{"formula": "hexagonal TaCrB4", "sg": "P6/mmm", "case": "substitutional Ti impurity at the Cr site, 1 in 4", "xc": "PBEsol+SOC", "density of electronic states g(E) within roughly 0.4 eV on either side of the Fermi level [states/eV per atom]": 0.375, "net spin magnetisation per cell [μB]": 4.746, "maximum spin magnetic moment on a single atom [μB]": 1.587, "maximum on-site orbital magnetic moment (absolute value) [μB]": 0.005}
{"formula": "tetragonal CaNi8", "sg": "I4/mmm", "case": "neutral vacant Ni site (next to 1 Ca and 11 Ni), 27-atom cell, Ca-rich", "xc": "PET-OMat-S (machine-learned potential)", "defect formation energy [eV]": 0.95}
{"formula": "rhombohedral V2CS", "sg": "R-3m", "xc": "DFT-r2SCAN", "density of electronic states g(E) within roughly 0.4 eV on either side of the Fermi level [states/eV per atom]": 0.664}
{"formula": "monoclinic ordered WS1.5Te0.5", "sg": "P2/m", "case": "atomically thin sheet, 3 layers", "xc": "DFT (LDA)", "m_h* (harmonic average over directions) [m0]": 0.925}
{"formula": "double perovskite Sr2CoOsO6", "sg": "I4/m", "case": "neutral Co-on-Os antisite defect, 40-atom cell, from the pure elements", "xc": "BEEF-vdW", "remark": "doubtful: it includes the strain energy of another functional's geometry", "defect formation energy [eV]": 0.28}
{"formula": "orthorhombic KTlCdSnTe4", "sg": "I222", "case": "(001) surface plane, 12.7 Å film", "xc": "DFT-r2SCAN", "electron affinity χ [eV]": 4.22}
{"formula": "TiPdAu", "sg": "I4mm", "xc": "PET-OMAD-S (machine-learned potential)", "lowest zone-centre optic mode frequency (negative when imaginary) [cm-1]": 136.7}
{"formula": "tetragonal NiCu2Al", "sg": "P4/mmm", "xc": "DFT-HSE06", "density of electronic states g(E) within roughly 0.4 eV on either side of the Fermi level [states/eV per atom]": 0.315, "Hill shear modulus [GPa]": 56.89, "VRH Young's modulus [GPa]": 151.5, "elastic constant C11 [GPa]": 188.5, "elastic constant C12 [GPa]": 152.4, "elastic constant C13 [GPa]": 116.5}
{"formula": "monoclinic CaCdI4", "sg": "C2/m", "xc": "GW (G0W0 from r2SCAN)", "calculated energy gap [eV]": 4.13}
{"formula": "trigonal AgCuAl3", "sg": "P-3m1", "case": "substitutional In impurity at the Ag site, 1 in 8", "xc": "DFT (LDA)", "density of electronic states g(E) within roughly 0.4 eV on either side of the Fermi level [states/eV per atom]": 0.332}
{"formula": "rhombohedral RhCoPt2", "sg": "R-3m", "xc": "DFT-PBEsol", "unit-cell edge length a [Å]": 2.700, "c-axis lattice parameter [Å]": 26.01, "theoretical density [g/cc]": 16.75, "avg. NN distance r_NN [Å]": 2.620, "separation of the closest pair of atoms [Å]": 2.594}
{"formula": "tetragonal Sc4ZrZn", "sg": "P4/mmm", "case": "(110) surface plane, 6.8 Å film", "xc": "DFT-r2SCAN", "avg. NN distance r_NN [Å]": 2.939, "film thickness measured between the outermost atomic centers [Å]": 4.553, "separation of the closest pair of atoms [Å]": 2.812}
{"formula": "Na4MoN2O2", "sg": "P-1", "case": "F substituting for O (4-fold site), 1 in 8", "xc": "r2SCAN+D3(BJ)-ATM", "remark": "doubtful: it includes the strain energy of another functional's geometry", "substitution energy [eV]": 0.35}
{"formula": "monoclinic RbAg2PS2Se2", "sg": "C2", "case": "substitutional Zn impurity at the Ag site, 1 in 8", "xc": "DFT-HSE06", "remark": "doubtful: it includes the strain energy of another functional's geometry", "substitution energy [eV]": 0.50}
{"formula": "Li5CuO4", "case": "(100)-oriented film, about 10 Å thick (on the ordered crystal's own axes)", "xc": "HISS", "calculated lowest direct band-gap energy E_dir [eV]": 3.420}
{"formula": "tetragonal RaNa2SiS4", "sg": "I-42m", "xc": "DFT-r2SCAN", "mean atomic volume [Å^3/atom]": 25.3}
{"formula": "trigonal Bi4Sb2SeTe8", "sg": "P3m1", "case": "neutral vacant Bi site (site 2 of 4), 45-atom cell", "xc": "LDA (VWN)", "remark": "doubtful", "net spin magnetisation per cell [μB]": 0.001, "maximum spin magnetic moment on a single atom [μB]": 0.000}
{"formula": "monoclinic Y4SnSbSe2", "sg": "P2/m", "xc": "rVV10", "density of electronic states g(E) within roughly 0.4 eV on either side of the Fermi level [states/eV per atom]": 0.309}
{"formula": "Ba2MgAl2As4", "sg": "C2/m", "case": "neutral O interstitial, 36-atom cell, from the pure elements", "xc": "DFT-PBEsol", "defect formation energy [eV]": -2.57}
{"formula": "trigonal Sr2CaAg3", "sg": "P-3m1", "case": "(10-10) surface plane, 4.6 Å film", "xc": "DFT-HSE06", "density of electronic states g(E) within roughly 0.2 eV on either side of the Fermi level [states/eV per atom]": 0.495}
{"formula": "monoclinic Zr3Ir2NiZn2Ga", "sg": "Cm", "case": "substitutional Sc impurity at the Zr site (site 1 of 2), 1 in 9", "xc": "DFT-HSE06", "density of electronic states g(E) within roughly 0.4 eV on either side of the Fermi level [states/eV per atom]": 0.505}
{"formula": "tetragonal AgZnVO4", "sg": "I-4", "case": "(100) surface plane, 7.6 Å film", "xc": "DFT-r2SCAN", "surface formation energy [J/m^2]": 0.55}
{"formula": "orthorhombic ordered Cd0.5Zn0.5Se0.5Te0.5", "sg": "I212121", "case": "neutral vacant Te site (site 2 of 2), 32-atom cell, from the pure elements", "xc": "optB88-vdW", "remark": "doubtful: it includes the strain energy of another functional's geometry", "defect formation energy [eV]": 2.41}
{"formula": "ZnTe", "sg": "F-43m", "case": "Hf substituting for Zn, 1 in 16", "xc": "DFT-PBEsol", "remark": "doubtful: the moment doesn't fit the electron count, so bands are partly filled on this k-mesh", "net spin magnetisation per cell [μB]": 1.75, "maximum spin magnetic moment on a single atom [μB]": 0.793}
{"formula": "monoclinic indium niobate", "case": "substitutional Ge impurity at the Nb site, 1 in 4", "xc": "DFT-PBEsol", "substitution energy [eV]": 6.04}
{"formula": "monoclinic Co3Ga2SnGe", "sg": "C2/c", "xc": "SOGGA", "magnetization M [μB/atom]": 0.13}
{"formula": "MgCu2SiSSe3", "sg": "Cm", "case": "(010) surface, 4.0 Å film", "xc": "DFT-PBEsol", "electron affinity χ [eV]": 3.39}
{"formula": "tetragonal PdGa5", "sg": "I4/mcm", "case": "neutral N interstitial, 24-atom cell, Pd-rich", "xc": "rSCAN", "remark": "doubtful: it includes the strain energy of another functional's geometry", "defect formation energy [eV]": 0.61}
{"formula": "trigonal Cs2SrMnBr6", "sg": "P-3m1", "case": "(10-10) surface plane, 20.0 Å film", "xc": "r2SCAN+rVV10", "electron affinity χ [eV]": 2.34}
{"formula": "Rb2CuAuCl6", "sg": "I4/mmm", "case": "(100) surface, 3.5 Å film", "xc": "DFT-HSE06", "electron affinity χ [eV]": 4.73}
{"formula": "tetragonal Ca4BiTe2Br", "sg": "I4/mmm", "case": "(100) surface plane, 6.3 Å film", "xc": "DFT-r2SCAN", "ionization potential (IP) [eV]": 4.44}
{"formula": "orthorhombic Rb2VAs2", "sg": "Ibam", "xc": "DFT-HSE06", "calculated largest energy gap near the Fermi level [eV]": 0.751, "calculated E_LUMO − E_HOMO [eV]": 0.751, "maximum spin magnetic moment on a single atom [μB]": 1.759}